Calculated properties

hexagonal aluminum monoselenide (space group No. 187), P(Se) center (site 2 of 2), 1 in every 16 substituted by r2SCAN+D3(BJ) -> lattice constant a 3.755 Å, cell length c 16.10 Å, mean dopant-site bond length (CN = 3) 2.312 Å, relative change in volume per atom -1.153 %
rhombohedral TiMoC2 (space group No. 166), neutral V(C) center, supercell size: 28 atoms by r2SCAN meta-GGA -> mean outward displacement of first-shell atoms from the defect site 0.122 Å, max. displacement of host atoms 0.133 Å
CoMnN2 (space group R3m) by DFT (PBEsol) -> electronic DOS in a window of about ±0.2 eV centered on the Fermi energy 0.763 states/eV per atom, mean carrier speed at the Fermi energy 2.459 10⁵ m/s
BiSb3SeTe5, 2D form by DFT (PBE) -> VBM depth below vacuum 4.98 eV